Computed values

compound	symmetry	system	theory	remark	rigid ΔW_sep per Ru atom (doped minus pure crystal) [eV]	maximum traction under rigid separation (estimated at the r2SCAN peak-traction opening) [GPa]	relative change in peak traction compared with the pure crystal, estimated at the r2SCAN peak opening [%]
Cu (copper)	Fm-3m, cubic	cleavage through a sheet of Ru on Cu sites in the (100) plane, 3.92 Ru atoms/nm² (1 per 4 primitive surface cells), charge-neutral supercell, cleaved between atomic layers 1.79 Å apart	PBEsol on rescaled r2SCAN geometries	not checked against measurements; may be of another magnetic state	0.71	27.9	12.0